At the AM05 level, Mg2CdZnO4 (P4mm) shows a calculated minimum direct energy gap of 1.688 eV.
According to rev-vdW-DF2, Ge2As2Te5 (P-3m1) (+2.4% equibiaxial strain in (0001), other strain components zero) has a calculated minimum direct energy gap of 0.379 eV.
At the LAK level, SnSi11 (Cm) (at 6 GPa) shows a calculated minimum direct energy gap of 0.407 eV.
At the LDA level, GaBN2 (P3m1) (+1.6% biaxial strain in the (0001) plane, other dimensions held) shows a calculated minimum direct energy gap of 3.062 eV.